Computed values

LDA+U run on tetragonal In3CuNd (I4mm, tetragonal) finished: magnetic moment per atom = 0.62 μ_B/atom
DFT-HSE06 run on CdIrF6 (R-3), on the lattice of HgIrF6 finished: magnetic moment per atom = 0.12 μ_B/atom
r²SCAN+SOC run on tetragonal NiPb3N2O (P4/mmm, tetragonal) finished: magnetic moment per atom = 0.20 μ_B/atom
DFT-PBEsol run on triclinic Ni5Au2Rh4 (P-1, triclinic), on the lattice of Co2Rh4Ni5 (remark: doubtful) finished: magnetic moment per atom = 0.06 μ_B/atom